Crystal  Symmetry  Functional  Atomic volume [A^3/atom]
Ag₄ZnIn  C2/m  r²SCAN  17.6
In₄IBrCl₂  P2/m  r2SCAN+rVV10  31.1
In₈Ga₂Sn  C2/m  r²SCAN  25.4
AgAuO₂  I4₁22  r²SCAN  14.9
CuCr(PO₄)₂  P2₁/m  r2SCAN+U  11.1
RbLiZnCl4  P21/m  r2SCAN+rVV10  24.6
CaYNb₂O₇  Imma  r²SCAN  12.6
SrY₂S₃  Immm  r²SCAN  22.8